Calculated properties

V₃CAs (Cmcm, orthorhombic), compare: mixture | LDA against the same mixture relaxed again | E(compound) − E(competing-phase mixture) in DFT-LDA -18 meV per atom